Computed values

r2SCAN+U predicts that cavoite (CaV3O7) has a density of 3.53 g/cm³ and an energy above competing phases of 1 meV/atom.
r²SCAN gives Al4GeO8 (space group F-43m) a density of 4.12 g/cm³, an energy above competing phases of 243 meV/atom and a cohesive energy of 5.88 eV/atom. In experiments on Al4GeO8 (phase not stated), the density is 3.63 g/cm³.
r²SCAN predicts that Th2Ir2O7 (space group Fd-3m) has a density of 11.06 g/cm³, an energy above competing phases of 291 meV/atom and a cohesive energy of 6.57 eV/atom.
r2SCAN+U+rVV10 predicts that Na2Cu(SO4)2 (space group P-1) has a density of 3.04 g/cm³ and an energy above competing phases of -4 meV/atom.
r²SCAN predicts that Pt2Nb4N3 (space group P-3m1) has a density of 11.77 g/cm³, an energy above competing phases of 221 meV/atom, a cohesive energy of 6.65 eV/atom and a states at Fermi level of 0.66 per eV per atom.
r²SCAN predicts that InPS4 (space group I-4) has a density of 3.04 g/cm³, an energy above competing phases of -7 meV/atom and a cohesive energy of 3.43 eV/atom. Experimentally, it has a density of 3.16 g/cm³ (tetragonal).
r²SCAN predicts that WSiO5 (space group P4/n) has a density of 5.77 g/cm³, an energy above competing phases of 25 meV/atom and a cohesive energy of 6.43 eV/atom.
r²SCAN predicts that Au2Ti8N9 (space group P-3m1) has a density of 7.46 g/cm³, an energy above competing phases of 89 meV/atom, a cohesive energy of 6.19 eV/atom and a states at Fermi level of 0.27 per eV per atom.
r2SCAN+rVV10 predicts that Ag12Cd5HfSn5TcTe12Se12 (space group C2) has a density of 5.97 g/cm³, an energy above competing phases of 133 meV/atom, a cohesive energy of 3.15 eV/atom and a states at Fermi level of 0.00 per eV per atom.
r2SCAN+rVV10 predicts that ordered K0.5Li0.5Sn (space group P-1) has a density of 3.78 g/cm³, an energy above competing phases of 86 meV/atom and a cohesive energy of 2.65 eV/atom.
r²SCAN predicts that LiBaLaWO6 (space group R3) has a density of 7.19 g/cm³, an energy above competing phases of 26 meV/atom and a cohesive energy of 6.23 eV/atom.
r2SCAN+rVV10 gives Li2BeC6H3 (space group P-3c1) a density of 1.66 g/cm³, an energy above competing phases of 156 meV/atom, a cohesive energy of 5.10 eV/atom and a states at Fermi level of 0.14 per eV per atom.
r²SCAN predicts that BaBeGeO4 (space group Pna21) has a density of 4.92 g/cm³, an energy above competing phases of 5 meV/atom and a cohesive energy of 5.61 eV/atom.
r2SCAN+rVV10 gives Tl2Zr8N7 (space group P-3m1) a density of 8.63 g/cm³, an energy above competing phases of 57 meV/atom, a cohesive energy of 6.72 eV/atom and a states at Fermi level of 0.41 per eV per atom.
r2SCAN+U gives NiScAlO4 (space group P4122) a density of 4.44 g/cm³ and an energy above competing phases of 48 meV/atom.
r2SCAN+rVV10 gives Ba3Ta2S6 (space group Pm) (no spin) a density of 5.24 g/cm³, a cohesive energy of 5.57 eV/atom and a states at Fermi level of 0.11 per eV per atom.